DFT results

| Crystal | Space group | System | Theory | Result |
|---|---|---|---|---|
| Ga2InMn9 | P-62m | (0001) in-plane biaxial strain of +1% | LDA | density of states N(E) averaged over approximately E_F ± 0.4 eV 1.230 states/eV per atom; spin polarisation near the Fermi level -10.81 %; largest local spin magnetic moment μ_spin 0.666 μB |
| S4Sn3Te4Ti | C2/m | under +3.6% shear between [100] and [010] | LDA | density of states N(E) averaged over approximately E_F ± 0.4 eV 0.449 states/eV per atom |